monoclinic CsNpBS4 in P21/m; DFT-r2SCAN; spontaneous magnetization 0.20 T
Li4LaCu3F12 in Im-3; r2SCAN+U; spontaneous magnetization 0.11 T; spin polarization at E_F -100 %
orthorhombic MnIrGe2 in Pmmn; DFT-r2SCAN; spontaneous magnetization 0.63 T; spin polarization at E_F -2 %
tetragonal Fe4Ni15Rh in P4/mmm; DFT-r2SCAN; spontaneous magnetization 1.30 T; spin polarization at E_F -61 %
rhombohedral BaNi2Ir in R3m; DFT-r2SCAN; spontaneous magnetization 0.10 T; spin polarization at E_F -59 %
tetragonal Zr4MnFe3 in P4/mmm; DFT-r2SCAN; spontaneous magnetization 0.42 T; spin polarization at E_F -36 %
Ce2CrIrP2O2 in P-4m2; DFT-r2SCAN; spontaneous magnetization 0.33 T; spin polarization at E_F 74 %
rhombohedral Mn2ScInO6 in R3; r2SCAN+U; spontaneous magnetization 0.83 T
monoclinic BaAg2NiF6 in P21/c; r2SCAN+U; spontaneous magnetization 0.15 T
tetragonal Sr2LaY in P4mm; DFT-r2SCAN; spontaneous magnetization 0.039 T; spin polarization at E_F -42 %
rhombohedral Cu3RuO6 in R-3; DFT-r2SCAN; spontaneous magnetization 0.12 T; spin polarization at E_F -93 %
orthorhombic Mn2FeAs2 in Ibam; DFT-r2SCAN; spontaneous magnetization 0.82 T; spin polarization at E_F 79 %
monoclinic Co2PdPt2 in C2/m; DFT-r2SCAN; spontaneous magnetization 0.88 T; spin polarization at E_F -62 %
Ti2Rh3Sn2 in R3m; DFT-r2SCAN; spontaneous magnetization 0.097 T; spin polarization at E_F 99 %
orthorhombic Fe6RhPd5 in Immm; DFT-r2SCAN; spontaneous magnetization 1.54 T; spin polarization at E_F -65 %
monoclinic Ba6N3Se in P21/m; r2SCAN+rVV10; spontaneous magnetization 0.012 T; spin polarization at E_F 21 %
monoclinic Ag5Mn2F12 in C2/m; r2SCAN+U; spontaneous magnetization 0.30 T
monoclinic Cs3Ba(PO4)2 in C2/m; DFT-r2SCAN; spontaneous magnetization 0.042 T
Y2PdSi2 in C2/m; DFT-r2SCAN; spontaneous magnetization 0.072 T; spin polarization at E_F 22 %
cubic YMgNi4 in F-43m; DFT-r2SCAN; spontaneous magnetization 0.066 T; spin polarization at E_F -27 %
tetragonal Mn6CoRh in P4/mmm; DFT-r2SCAN; spontaneous magnetization 0.87 T; spin polarization at E_F -60 %
Na2NbF6 in P42/mnm; DFT-r2SCAN; spontaneous magnetization 0.091 T
monoclinic Cr5Te4Se4 in C2/m; DFT-r2SCAN; spontaneous magnetization 0.55 T; spin polarization at E_F 66 %
orthorhombic La4Au3Sn in Pmm2; DFT-r2SCAN; spontaneous magnetization 0.015 T; spin polarization at E_F 5 %
monoclinic InCrF6 in C2/m; r2SCAN+U+rVV10; spontaneous magnetization 0.35 T
cubic Mn3Cr2Ge3O12 in Ia-3d; r2SCAN+U; spontaneous magnetization 1.12 T; vs expt.: saturation moment per atom 0.51 μB (garnet, extrapolated to 0 K; not saturated at 60 kOe)
cubic Sr2MgSbO6 in Fm-3m; DFT-r2SCAN; spontaneous magnetization 0.091 T; spin polarization at E_F -91 %
Cu3ZnF7 in R3m; r2SCAN+U; spontaneous magnetization 0.15 T; spin polarization at E_F -100 %
orthorhombic V4Cr3Ru in Pmmm; DFT-r2SCAN; spontaneous magnetization 0.14 T; spin polarization at E_F -57 %
triclinic C26H20FeN10O4S2 in P-1; r2SCAN+rVV10; spontaneous magnetization 0.069 T
monoclinic TlMn3Se5 in C2/m; DFT-r2SCAN; spontaneous magnetization 0.68 T; spin polarization at E_F 100 %
tetragonal LaCoCuGe2 in I-4m2; DFT-r2SCAN; spontaneous magnetization 0.23 T; spin polarization at E_F -1 %